Calculated properties

compound & space group & case & expt. & functional & calculated band gap [eV] \\
\hline
CaF2 & Fm-3m & +1.5% uniaxial strain along [001], other dimensions held & unstrained CaF2 (Fm-3m): band gap 12.0 eV (approximate value) & GW (G0W0 from PBE) & 10.57 \\
CaAuP & #216 & - & - & DFT-HSE06 & 0.00 \\
Mg2SiO4 & Fd-3m & - & Mg2SiO4 (forsterite, Pnma): band gap 8.7 eV (300 K, normal-incidence specular reflectance) & HSE06@PBE & 6.95 \\
antifluorite Rb2O & Fm-3m & - & - & GW (G0W0 from PBE) & 2.63 \\